Within r²SCAN+rVV10, a-In0.05Se0.95 (remark: a learned potential made the glass; this method failed its lab check; its conductivities tend to be low) is found to have a Allen-Feldman thermal conductivity (600 K) of 0.133 W/(m K). a-Sr0.37Al0.33Si0.3O1.465 was studied in r²SCAN+rVV10 (remark: a learned potential made the glass; this method failed its lab check; its conductivities tend to be low), where its Allen-Feldman thermal conductivity (100 K) equals 0.380 W/(m K), its Allen-Feldman thermal conductivity (150 K) equals 0.501 W/(m K), its Allen-Feldman thermal conductivity (200 K) equals 0.581 W/(m K), its Allen-Feldman thermal conductivity (250 K) equals 0.636 W/(m K), its Allen-Feldman thermal conductivity (400 K) equals 0.729 W/(m K) and its Allen-Feldman thermal conductivity (500 K) equals 0.761 W/(m K). Within r²SCAN+rVV10, amorphous Ti68Nb32 oxide (remark: a learned potential made the glass; this method failed its lab check; its conductivities tend to be low) is found to have a Allen-Feldman thermal conductivity (100 K) of 0.475 W/(m K), a Allen-Feldman thermal conductivity (150 K) of 0.685 W/(m K), a Allen-Feldman thermal conductivity (200 K) of 0.835 W/(m K), a Allen-Feldman thermal conductivity (250 K) of 0.943 W/(m K), a Allen-Feldman thermal conductivity (400 K) of 1.12 W/(m K) and a Allen-Feldman thermal conductivity (500 K) of 1.18 W/(m K). Within r²SCAN+rVV10, amorphous Sb18Ge14Te51Se17 (remark: a learned potential made the glass; this method failed its lab check; its conductivities tend to be low) is found to have a Allen-Feldman thermal conductivity (100 K) of 0.127 W/(m K), a Allen-Feldman thermal conductivity (150 K) of 0.132 W/(m K), a Allen-Feldman thermal conductivity (200 K) of 0.133 W/(m K), a Allen-Feldman thermal conductivity (250 K) of 0.134 W/(m K), a Allen-Feldman thermal conductivity (400 K) of 0.135 W/(m K) and a Allen-Feldman thermal conductivity (500 K) of 0.135 W/(m K). a-Hf0.51Ti0.39Zr0.1O2 was studied in r²SCAN+rVV10 (remark: a learned potential made the glass; this method failed its lab check; its conductivities tend to be low), where its Allen-Feldman thermal conductivity (600 K) equals 1.06 W/(m K). a-Zn0.62Ga0.17Si0.12In0.09O1.25 was studied in r²SCAN+rVV10 (remark: a learned potential made the glass; this method failed its lab check; its conductivities tend to be low), where its Allen-Feldman thermal conductivity (100 K) equals 0.443 W/(m K), its Allen-Feldman thermal conductivity (150 K) equals 0.561 W/(m K), its Allen-Feldman thermal conductivity (200 K) equals 0.638 W/(m K), its Allen-Feldman thermal conductivity (250 K) equals 0.689 W/(m K), its Allen-Feldman thermal conductivity (400 K) equals 0.766 W/(m K) and its Allen-Feldman thermal conductivity (500 K) equals 0.790 W/(m K). Within r²SCAN+rVV10, amorphous In46Ge22Sn19Zn13 oxide (remark: a learned potential made the glass; this method failed its lab check; its conductivities tend to be low) is found to have a Allen-Feldman thermal conductivity (600 K) of 0.856 W/(m K). a-In0.62Ge0.18Sn0.13Zn0.07O1.62 was studied in r²SCAN+rVV10 (remark: a learned potential made the glass; this method failed its lab check; its conductivities tend to be low), where its Allen-Feldman thermal conductivity (100 K) equals 0.430 W/(m K), its Allen-Feldman thermal conductivity (150 K) equals 0.556 W/(m K), its Allen-Feldman thermal conductivity (200 K) equals 0.640 W/(m K), its Allen-Feldman thermal conductivity (250 K) equals 0.697 W/(m K), its Allen-Feldman thermal conductivity (400 K) equals 0.785 W/(m K) and its Allen-Feldman thermal conductivity (500 K) equals 0.811 W/(m K). Within r²SCAN+rVV10, amorphous aluminum hafnium oxynitride (Hf/(Al+Hf) = 0.3, N/(N+O) = 0.32) (remark: a learned potential made the glass; this method failed its lab check; its conductivities tend to be low) is found to have a Allen-Feldman thermal conductivity (100 K) of 0.377 W/(m K), a Allen-Feldman thermal conductivity (150 K) of 0.584 W/(m K), a Allen-Feldman thermal conductivity (200 K) of 0.752 W/(m K), a Allen-Feldman thermal conductivity (250 K) of 0.879 W/(m K), a Allen-Feldman thermal conductivity (400 K) of 1.10 W/(m K) and a Allen-Feldman thermal conductivity (500 K) of 1.17 W/(m K). a-In0.85Si0.15O1.57 was studied in r²SCAN+rVV10 (remark: a learned potential made the glass; this method failed its lab check; its conductivities tend to be low), where its Allen-Feldman thermal conductivity (100 K) equals 0.412 W/(m K), its Allen-Feldman thermal conductivity (150 K) equals 0.535 W/(m K), its Allen-Feldman thermal conductivity (200 K) equals 0.618 W/(m K), its Allen-Feldman thermal conductivity (250 K) equals 0.674 W/(m K), its Allen-Feldman thermal conductivity (400 K) equals 0.759 W/(m K) and its Allen-Feldman thermal conductivity (500 K) equals 0.784 W/(m K). Within r²SCAN+rVV10, a-Ge0.13Te0.25Se0.62 (remark: a learned potential made the glass; this method failed its lab check; its conductivities tend to be low) is found to have a Allen-Feldman thermal conductivity (600 K) of 0.132 W/(m K). amorphous Ge26Sb17Se57 was studied in r²SCAN+rVV10 (remark: a learned potential made the glass; this method failed its lab check; its conductivities tend to be low), where its Allen-Feldman thermal conductivity (100 K) equals 0.144 W/(m K), its Allen-Feldman thermal conductivity (150 K) equals 0.153 W/(m K), its Allen-Feldman thermal conductivity (200 K) equals 0.157 W/(m K), its Allen-Feldman thermal conductivity (250 K) equals 0.159 W/(m K), its Allen-Feldman thermal conductivity (400 K) equals 0.162 W/(m K) and its Allen-Feldman thermal conductivity (500 K) equals 0.162 W/(m K).